According to r2SCAN+rVV10, rhombohedral Ba1 Ga2 Sr2 Zn2 (R-3m) has a magnetisation of 0.036 T and a spin polarisation at Fermi level of 49 %.
When MnPt3 (Pm-3m) is measured, the saturation magnetisation is 0.5 T (AuCu3 type, 293 K). According to r2SCAN, L12 MnPt3 (Pm-3m) has a magnetisation of 0.89 T and a spin polarisation at Fermi level of 22 %.
According to r2SCAN+U, orthorhombic Cr1 Cu1 Mn1 O4 (Imma) has a magnetisation of 0.97 T and a spin polarisation at Fermi level of 100 %.
At the r2SCAN+rVV10 level, Ag2RhCl6 (R-3) shows a magnetisation of 0.058 T and a spin polarisation at Fermi level of -85 %.
According to r2SCAN+rVV10, orthorhombic Ir1 Sr4 (Cmce) has a magnetisation of 0.009 T and a spin polarisation at Fermi level of 5 %.
According to r2SCAN+rVV10, CrTeI (Pmmn) has a magnetisation of 0.39 T and a spin polarisation at Fermi level of 61 %.
At the r2SCAN level, tetragonal Fe3 S1 (I-4) shows a magnetisation of 2.00 T and a spin polarisation at Fermi level of -67 %.
According to r2SCAN+U, triclinic Mn3 O5 (P-1) has a magnetisation of 1.55 T and a spin polarisation at Fermi level of 100 %.